Calculations on tetragonal CHN (at 4 GPa) with MGGAC (remark: doubtful) yield a hole eff. mass (directional harmonic avg.) of 2.046 m_0.
With MACE-MPA-0 (machine-learned potential), we obtain for V₂NbWC₃ [R3m] (remark: without LO-TO splitting) a highest-frequency Γ mode without LO–TO splitting of 590 cm-1.